Simulation summary

GGA-PBEsol gives CoNi3Pt (space group R3m, No. 160) a density of states within about 0.2 eV of the Fermi level of 1.347 states/eV per atom, a spin polarisation near the Fermi level of -73.93 %, a shear modulus (Hill average) of 110.4 GPa, a Young's modulus (Hill average) of 286.9 GPa, an elastic constant C11 of 430.3 GPa and an elastic constant C12 of 168.9 GPa.

HSE predicts that the neutral Zr vacancy (V_Zr) (site 2 of 3) in ordered Hf0.625Zr0.375C (space group P3m1, No. 156) (calculated in a cell of 48 atoms) has a density of states within about 0.4 eV of the Fermi level of 0.201 states/eV per atom.

SG4 gives a (100) film of WB (about 10 Å thick, with Mo for the outermost W) a density of states within about 0.2 eV of the Fermi level of 0.500 states/eV per atom.

HSE predicts that the CuPd2Pt (001) surface (space group Cmcm, No. 63) (9.6 Å thick) (remark: doubtful: it includes the strain energy of another functional's geometry) has a surface energy of 1.57 J/m².